First-principles data

crystal & symmetry & functional & remark & result \\
\hline
orthorhombic TiCl$_2$F & Immm, #71 & DFT (r2SCAN) & - & formation energy -2.54 eV per atom \\
GdAl2C2 & P-3m1 & DFT (r2SCAN) & - & largest atomic moment 7.07 μB; magnetisation 1.31 T; size of the spin polarisation at Fermi level 18 %; lead of parallel spins over the best other order 1 meV per magnetic atom \\
PrHBr2 & P63/mmc & DFT-PBE & 4f moments left out & magnetic moment 0.00 μB per atom \\
rhombohedral K$_2$Ni$_2$(TeO$_3$)$_3$ & R3m, #160 & r2SCAN+U & - & magnetic moment 0.00 μB per atom \\
orthorhombic Li$_2$HgSI$_2$ & Cmc2$_1$, #36 & r2SCAN+rVV10 & - & formation energy -0.99 eV per atom \\
cubic CsBe$_2$F$_5$ & P4$_1$32, #213 & r2SCAN0 & - & calculated band gap 10.85 eV \\
tetragonal Ba$_2$FeIF$_6$ & P4/mmm, #123 & r2SCAN+U & - & largest atomic moment 3.87 μB; magnetisation 0.00 T; lead of parallel spins over the best other order -163 meV per magnetic atom \\
tetragonal CuAl$_4$P$_3$S$_2$ & I-4m2, #119 & r2SCAN+rVV10 & - & magnetic moment 0.00 μB per atom \\